Computed values

Mg2V2O7 in C2/m, No. 12 by r2SCAN => magnetization M 0.0 μB/atom
CdIn2S4 in I-4, No. 82 by HSE06+D3 => magnetization M 0.0 μB/atom
ThTiF8 in Amm2 by r²SCAN+rVV10 => magnetization M 0.0 μB/atom
BaNi4Ge in Cmmm by r2SCAN => magnetization M 0.0 μB/atom
Zn2SiSe4 in I-4, No. 82 by r²SCAN+rVV10 => magnetization M 0.0 μB/atom
MgCuAs in F-43m, No. 216 by r2SCAN => magnetization M 0.0 μB/atom
MgO in Fm-3m, No. 225 by r2SCAN => magnetization M 0.0 μB/atom
Rh6Ir3Au in P4/mmm by r2SCAN => magnetization M 0.0 μB/atom
Hf2SnSb3 in P-4m2 by r²SCAN+rVV10 => magnetization M 0.0 μB/atom
rhombohedral Al4C3 by r²SCAN+rVV10 => magnetization M 0.0 μB/atom
Lu2Ni2I in P63/mmc, No. 194 by r2SCAN => magnetization M 0.0 μB/atom
Li5TeI3 in P-3m1, No. 164 by r²SCAN+rVV10 => magnetization M 0.0 μB/atom
Na2ZrS3 in C2/m by r2SCAN => magnetization M 0.0 μB/atom
TmCuAs2 in I4/mmm, No. 139 by r2SCAN (remark: 4f moments left out) => magnetization M 0.0 μB/atom
PtBe in P63/mmc by PBE => magnetization M 0.0 μB/atom
Cu2BeTe2 in P-4m2 by r2SCAN => magnetization M 0.0 μB/atom